crystal & space group & system & functional & largest shift of a host atom [Å] \\
\hline
Pb2SSe & P4/nmm & neutral Cu interstitial, 32-atom cell & rev-vdW-DF2 & 0.249 \\
Ge2SiC & Pmn21 & neutral H interstitial, 32-atom cell & GGA-PBEsol & 1.530 \\
periclase (magnesium monoxide) & - & neutral F interstitial (F$_\text{i}$), 32-atom supercell & GGA-PBEsol & 0.767 \\
NiAs-type nickel bismuthide & P6$_3$/mmc & neutral H interstitial (H$_\text{i}$), 32-atom supercell & r²SCAN & 0.176 \\